First-principles data

Q: What does Boltzmann equation in r2SCAN+U give for CuPtO2 (Pmna) (temperature: 300) (remark: without scattering by spins)?
A: The average lattice thermal conductivity at 300 K (r2SCAN+U) is 51.0 W/mK, the lattice thermal conductivity along the least conductive direction at 300 K (BTE, r2SCAN+U) is 41.83 W/mK and the r2SCAN+U Boltzmann-transport phonon thermal conductivity anisotropy factor (highest/lowest direction) at T = 300 K is 1.35.

Task: estimate the Boltzmann equation in r2SCAN+U result for Mg4VO5 (I4/m) (temperature: 300) (remark: without scattering by spins).
Answer: average lattice thermal conductivity at 300 K (r2SCAN+U) 33.4 W/mK, lattice thermal conductivity along the least conductive direction at 300 K (BTE, r2SCAN+U) 33.01 W/mK and r2SCAN+U Boltzmann-transport phonon thermal conductivity anisotropy factor (highest/lowest direction) at T = 300 K 1.03